First-principles data

compound	system	method	remark	result
hydroxylated monoclinic HfO2(-111), with 2.3 terminal OH, 2.3 bridging OH and 2.3 H2O per nm²	surface Hf atom (bonded to 6 O, and to F of the adsorbate; 1.9 Å below the adsorbate-free surface's top heavy atom; one of 2 alike) beside reacted NF3 (split into FNO (with O from the slab, with no bond to the surface) and 2 × F (on Hf)), coverage 0.76 per nm²	PBEsol ΔSCF on r²SCAN+rVV10 geometries	its lab check passed, but had no case like this; its calibration, in a metal, may not carry over; other products may be lower; less sure for a transition metal in a compound	Hf 4f7/2 core-level binding energy (CLBE, from the surface's pre-adsorption vacuum level, aligned to one measured peak) 20.63 eV
alpha-quartz silicon(IV) oxide	germanium–hafnium complex (Ge(Si)–Hf(Si)), spin-1/2 center with charge -1 and roughly C1 symmetry	r²SCAN on HSE06 geometries	a lower, rearranged state exists	total spin population on the Ge atoms 0.53 electrons; total spin population on the Hf atoms 0.00 electrons; total spin population on the O atoms 0.45 electrons; total spin population on the Si atoms 0.02 electrons